Calculated properties

formula & symmetry & system & functional & result \\
\hline
Ba$_6$Te$_3$SeS$_2$ & C2/m, #12 & N-on-S substitution (NS) & r²SCAN+rVV10 with HSE06 band edges & number of unpaired spins in charge state +2 1; number of unpaired spins in charge state +1 0.00; number of unpaired spins in charge state 0 1; number of unpaired spins in charge state -1 0.00 \\
BaSr2GaO4F & I4/mcm & Cl on O's site & r²SCAN with HSE06 band edges & number of unpaired spins in charge state +1 0.00; number of unpaired spins in charge state 0 1; number of unpaired spins in charge state -1 0.00 \\